{"compound": "reaction 27 Mo(s) + MoH2(EtCp)2(g) → 14 Mo2C(s) + 10 H2(g)", "method": "rev-vdW-DF2", "remark": "this method missed its lab check, putting depositions too far uphill", "E_elec(products) − E_elec(reactants) [eV]": -7.38, "ΔrG at 200 °C, pi = 1 bar for every gas [eV]": -14.75, "ΔrG at 300 °C, pi = 1 bar for every gas [eV]": -15.79, "ΔrG at 400 °C, pi = 1 bar for every gas [eV]": -16.87}
{"compound": "uncovered (0001) face of ruthenium", "system": "C atom (in C9H10O3Ru; bonded to O and Ru, and to 3 Ru of the surface) of reacted tricarbonyl(2,3-dimethylbutadiene)ruthenium (split into C8H10O2Ru (on Ru) and CO (on Ru)), at a coverage of 0.99/nm²", "method": "r2SCAN ΔSCF on r2SCAN+rVV10 geometries", "remark": "not checked against measurements; other products may be lower", "C 1s XPS chemical shift vs. C bonded to O and Ru in the free Ru(dmbd)(CO)3 molecule, corrected by adding the bare surface's work function [eV]": -2.86, "initial-state part of the C 1s shift (relative to C bonded to O and Ru in gaseous Ru(dmbd)(CO)3, after adding the adsorbate-free surface's work function) [eV]": 0.40, "final-state (screening) part of the C 1s shift (relative to C bonded to O and Ru in gaseous Ru(dmbd)(CO)3, after adding the adsorbate-free surface's work function) [eV]": -3.26}